Calculated properties

Q: What does HSE give for interstitial Pt in γ-InSe [R3m] (remark: a lower state may be missing; this method missed its lab check)?
A: The only stable charge state is 0.00 e.

Task: estimate the r²SCAN+rVV10 with HSE06 band edges result for Ca on the Zn site in tetragonal ordered Mg₀.₅Zn₀.₅Se [No. 115] (atomically ordered alloy).
Answer: only stable charge state 0.00 e